Relaxed structures from a DFT study of a free-standing (001) film of 6 cation layers cut from polar orthorhombic (Pca21) HfO2; polar axis c, 1×2 cell, with 3 × (F⁻ added on the positive face and O replaced by F on the negative face) per 52 Å² cell

They can include metastable forms, forms that only their symmetry keeps from distorting, and reference structures, such as a clean host or a free molecule. Many lattices were held, and may come from another functional. Learned potentials proposed many of the starting structures, and made any amorphous part.

A film (6 F, 24 Hf and 45 O atoms), relaxed in r2SCAN+rVV10:
75
Lattice="5.0147 0 0 0 10.4495 0 0 0 29.3" pbc="T T F"
F 2.183 9.106 7.016
F 1.81 6.216 7.164
F 1.917 1.412 7.259
O 4.827 3.496 7.792
O 4.247 0.586 8.243
O 4.924 8.427 8.175
Hf 3.105 7.724 8.257
Hf 0.958 10.183 8.447
Hf 3.395 2.315 8.462
Hf 0.716 5.083 8.551
O 3.986 5.965 8.715
O 2.264 3.872 9.415
O 2.47 9.099 9.598
O 1.921 1.233 9.711
O 1.789 6.636 9.667
O 4.273 2.073 10.423
O 0.12 4.604 10.521
O 0.174 9.792 10.451
Hf 3.264 5.438 10.703
Hf 3.414 0.196 10.865
Hf 1.113 2.787 10.962
Hf 1.029 8.035 11.039
O 4.211 7.182 11.199
O 2.614 3.961 12.051
O 2.492 9.221 12.115
O 2.126 1.37 12.206
O 2.002 6.472 12.191
O 4.501 0.64 12.821
O 0.292 3.314 12.874
O 0.32 8.485 13.063
Hf 3.492 7.657 13.252
Hf 3.572 2.419 13.368
Hf 1.238 5.034 13.533
Hf 1.254 10.294 13.503
O 4.417 5.88 13.692
O 2.667 3.848 14.619
O 2.814 9.11 14.637
O 2.314 1.257 14.724
O 2.202 6.59 14.712
O 4.701 1.974 15.313
O 0.464 9.762 15.407
O 0.504 4.566 15.552
Hf 3.687 5.406 15.755
Hf 3.739 0.205 15.912
Hf 1.441 2.779 16.028
Hf 1.443 8.048 16.051
O 4.617 7.171 16.214
O 3.026 3.964 17.153
O 2.398 6.476 17.244
O 2.845 9.23 17.164
O 2.497 1.38 17.257
O 4.879 0.678 17.82
O 0.68 3.327 17.954
O 0.677 8.524 18.044
Hf 3.891 7.647 18.262
Hf 3.952 2.439 18.434
Hf 1.67 5.046 18.621
Hf 1.567 10.297 18.566
O 4.865 5.922 18.784
O 3.168 9.123 19.64
O 3.074 3.849 19.681
O 2.685 1.26 19.766
O 2.67 6.611 19.782
O 0.101 1.9 20.479
O 0.77 9.739 20.468
O 0.859 4.494 20.641
Hf 4.172 5.573 20.897
Hf 3.986 0.082 20.965
Hf 1.865 2.778 20.986
Hf 1.968 8.085 21.146
O 0.203 7.158 21.321
F 3.272 4.076 22.114
O 3.078 9.351 22.212
F 2.807 1.531 22.284
F 2.827 6.563 22.273

A film (6 F, 24 Hf and 45 O atoms), relaxed in r2SCAN+rVV10:
75
Lattice="5.0147 0 0 0 10.4495 0 0 0 29.3" pbc="T T F"
F 2.053 3.946 7.012
O 1.742 1.011 7.173
F 1.895 6.683 7.267
O 4.793 8.737 7.741
F 4.758 3.263 7.906
Hf 2.851 2.318 8.141
O 4.227 5.799 8.221
Hf 0.994 5.058 8.435
Hf 3.417 7.567 8.455
Hf 0.744 10.324 8.461
O 4.064 0.868 8.768
O 2.275 9.106 9.398
O 2.38 3.831 9.537
O 1.762 1.395 9.697
O 1.903 6.45 9.7
O 0.105 4.467 10.334
O 4.281 7.27 10.398
O 0.111 9.807 10.528
Hf 3.296 0.218 10.701
Hf 3.403 5.391 10.82
Hf 1.109 8.04 10.958
Hf 1.044 2.802 11.071
O 4.231 1.942 11.263
O 2.629 9.179 12.045
O 2.497 4 12.101
O 2.02 1.238 12.208
O 2.137 6.588 12.187
O 4.525 5.853 12.767
O 0.305 8.533 12.874
O 0.34 3.269 13.079
Hf 3.513 2.42 13.265
Hf 3.584 7.626 13.348
Hf 1.267 5.079 13.505
Hf 1.258 10.248 13.539
O 4.441 0.652 13.719
O 2.831 3.886 14.635
O 2.689 9.061 14.616
O 2.219 1.357 14.723
O 2.342 6.476 14.718
O 4.733 7.175 15.291
O 0.485 4.534 15.414
O 0.525 9.777 15.561
Hf 3.707 0.171 15.761
Hf 3.758 5.421 15.916
Hf 1.461 7.993 16.027
Hf 1.46 2.817 16.054
O 4.635 1.938 16.222
O 2.863 3.995 17.168
O 3.046 9.176 17.156
O 2.415 1.242 17.251
O 2.517 6.595 17.257
O 4.898 5.897 17.822
O 0.694 3.292 18.049
O 0.699 8.541 17.957
Hf 3.909 2.413 18.268
Hf 3.97 7.657 18.44
Hf 1.585 5.064 18.57
Hf 1.686 10.261 18.624
O 4.881 0.688 18.789
O 3.185 3.89 19.645
O 3.09 9.066 19.686
O 2.687 1.378 19.787
O 2.702 6.477 19.77
O 0.787 4.507 20.472
O 0.118 7.116 20.485
O 0.875 9.709 20.646
Hf 4.188 0.34 20.902
Hf 4.003 5.299 20.969
Hf 1.881 7.995 20.991
Hf 1.985 2.853 21.151
O 0.22 1.925 21.326
F 3.287 9.292 22.118
O 3.094 4.118 22.217
F 2.844 1.331 22.278
F 2.826 6.747 22.288
